First-principles data

adsorbate-free RuAl(110), ordered monolayer of the phosphonic acid C11H25O4P (R-PO(OH)2 → RPO3H* + ½ H2, R = 11-hydroxyundecyl) by optB88-vdW on rev-vdW-DF2 geometries (remark: not checked against measurements; r2SCAN+rVV10's magnetism here may be an artefact; a small difference, which magnifies errors) => reaction energy per added molecule (on going from 3.19 to 3.99 per nm², negative if favourable) -3.1 eV
Pd(111) (clean surface), ordered monolayer of the carboxylic acid C7H6O2 (R-COOH → RCOO* + ½ H2, R = phenyl) by BEEF-vdW on rev-vdW-DF2 geometries (remark: not checked against measurements; r2SCAN+rVV10's magnetism here may be an artefact; a small difference, which magnifies errors; at one density or more, without spin, though the layer may be magnetic) => reaction energy per added molecule (on going from 4.36 to 5.09 per nm², negative if favourable) 0.1 eV
Cu(110) (clean surface), ordered monolayer of the thiol C18H38S (R-SH → RS* + ½ H2, R = octadecyl) by r2SCAN+rVV10 on rev-vdW-DF2 geometries (remark: not checked against measurements; without the metal adatoms that real thiolates bind; a thicker slab binds a little more weakly; a small difference, which magnifies errors) => reaction energy per added molecule (on going from 3.72 to 4.46 per nm², negative if favourable) -3.7 eV, reaction energy per added molecule (on going from 4.46 to 5.58 per nm², negative if favourable) -2.6 eV
Ag(111) (clean surface), ordered monolayer of the carboxylic acid C13H10O2 (R-COOH → RCOO* + ½ H2, R = biphenyl-4-yl) by optB88-vdW on rev-vdW-DF2 geometries (remark: not checked against measurements; a small difference, which magnifies errors) => reaction energy per added molecule (on going from 3.47 to 3.97 per nm², negative if favourable) -1.5 eV, reaction energy per added molecule (on going from 3.97 to 4.63 per nm², negative if favourable) -2.3 eV
bare tetragonal SrTiO3(001), TiO2-ended, ordered monolayer of the phosphonic acid C18H39O3P (R-PO(OH)2 → RPO3H* + H*, R = octadecyl, H* on a surface anion) by r2SCAN+rVV10 on rev-vdW-DF2 geometries (remark: not checked against measurements; a small difference, which magnifies errors) => reaction energy per added molecule (on going from 2.20 to 3.30 per nm², negative if favourable) -5.6 eV, reaction energy per added molecule (on going from 3.30 to 4.95 per nm², negative if favourable) -2.6 eV
rutile TiO2, clean (110) surface, ordered monolayer of the thiol C7H8S (R-SH → RS* + H*, R = benzyl, H* on a surface anion) by rev-vdW-DF2 (remark: not checked against measurements; sensitive to the slab's thickness; a small difference, which magnifies errors; at one density or more, not every molecule is bonded to the surface; at one density or more, protons moved, so the layer isn't quite the equation's product) => reaction energy per added molecule (on going from 3.49 to 5.23 per nm², negative if favourable) -0.3 eV
Rh(111) (clean surface), ordered monolayer of the phosphonic acid C18H39O3P (R-PO(OH)2 → RPO3* + H2, R = octadecyl) by BEEF-vdW on rev-vdW-DF2 geometries (remark: not checked against measurements; a small difference, which magnifies errors) => reaction energy per added molecule (on going from 3.22 to 4.02 per nm², negative if favourable) -1.9 eV, reaction energy per added molecule (on going from 4.02 to 4.60 per nm², negative if favourable) 1.4 eV
bare tetragonal W2N(001), of the β-Mo2N type, ordered monolayer of the thiol C8H18S (R-SH → RS* + ½ H2, R = octyl) by BEEF-vdW on rev-vdW-DF2 geometries (remark: not checked against measurements; the uncoated surface has a lower, rebuilt form; a small difference, which magnifies errors) => reaction energy per added molecule (on going from 3.64 to 5.46 per nm², negative if favourable) -2.3 eV
bare Co(0001), ordered monolayer of the alcohol C10H5F17O (R-OH → RO* + ½ H2, R = 1H,1H,2H,2H-perfluorodecyl) by rev-vdW-DF2 (remark: not checked against measurements; a small difference, which magnifies errors) => reaction energy per added molecule (on going from 2.72 to 3.17 per nm², negative if favourable) -1.5 eV, reaction energy per added molecule (on going from 3.17 to 3.81 per nm², negative if favourable) -1.4 eV
Ta(110) (clean surface), ordered monolayer of the amine C8H19N (R-NH2 → RNH2*, R = octyl) by rev-vdW-DF2 (remark: not checked against measurements; a small difference, which magnifies errors) => reaction energy per added molecule (on going from 3.72 to 4.35 per nm², negative if favourable) -1.2 eV, reaction energy per added molecule (on going from 4.35 to 5.21 per nm², negative if favourable) -1.1 eV
Ru(0001) (clean surface), ordered monolayer of the phosphonic acid C6H2F5O3P (R-PO(OH)2 → RPO3H* + ½ H2, R = pentafluorophenyl) by BEEF-vdW on rev-vdW-DF2 geometries (remark: not checked against measurements; a small difference, which magnifies errors) => reaction energy per added molecule (on going from 2.65 to 3.17 per nm², negative if favourable) -2.5 eV, reaction energy per added molecule (on going from 3.17 to 3.97 per nm², negative if favourable) -2.5 eV
4H-SiC(0001), with one OH on each top Si atom, ordered monolayer of the aminosilane C15H36N2Si (O-H* + R-SiMe2(NMe2) → O-SiMe2R* + HNMe2, R = 11-aminoundecyl) by optB88-vdW on rev-vdW-DF2 geometries (remark: not checked against measurements; on the hexagonally stacked one of this polytype's two terraces; a small difference, which magnifies errors) => reaction energy per added molecule (on going from 2.04 to 2.44 per nm², negative if favourable) -0.1 eV, reaction energy per added molecule (on going from 2.44 to 3.05 per nm², negative if favourable) -1.8 eV
bare Re(0001), ordered monolayer of the phosphonic acid C10H6F17O3P (R-PO(OH)2 → RPO3H* + ½ H2, R = 1H,1H,2H,2H-perfluorodecyl) by rev-vdW-DF2 (remark: not checked against measurements; a small difference, which magnifies errors) => reaction energy per added molecule (on going from 2.54 to 3.05 per nm², negative if favourable) -3.4 eV, reaction energy per added molecule (on going from 3.05 to 3.81 per nm², negative if favourable) -2.9 eV
adsorbate-free AlN(10-10), ordered monolayer of the sulfonic acid C4H10O3S (R-SO3H → RSO3* + H*, R = butyl, H* on a surface anion) by rev-vdW-DF2 (remark: not checked against measurements; a small difference, which magnifies errors) => reaction energy per added molecule (on going from 2.59 to 3.24 per nm², negative if favourable) -5.5 eV, reaction energy per added molecule (on going from 3.24 to 4.32 per nm², negative if favourable) -2.6 eV
bare NiAl(110), ordered monolayer of the thiol C11H24S (R-SH → RS* + ½ H2, R = undecyl) by BEEF-vdW on rev-vdW-DF2 geometries (remark: not checked against measurements; a small difference, which magnifies errors) => reaction energy per added molecule (on going from 3.46 to 4.33 per nm², negative if favourable) -0.4 eV
uncovered (10-10) surface of hexagonal wurtzite-type ZnO, ordered monolayer of the phosphonic acid C11H23O3P (R-PO(OH)2 → RPO3H* + H*, R = undec-10-enyl, H* on a surface anion) by rev-vdW-DF2 (remark: not checked against measurements; a small difference, which magnifies errors; at one density or more, a proton has passed between the heads, so the equation gives their average form) => reaction energy per added molecule (on going from 2.98 to 3.98 per nm², negative if favourable) -2.7 eV